Simulation summary

With r2SCAN, we obtain for Si₈BAs (space group P1, #1) a ρ of 2.79 g/cm³ and a cohesive energy of 4.65 eV per atom.
With PBEsol, we obtain for Ba3Ga3NbSi2O14 (space group P321) a net magnetization of 0.0 μB per atom.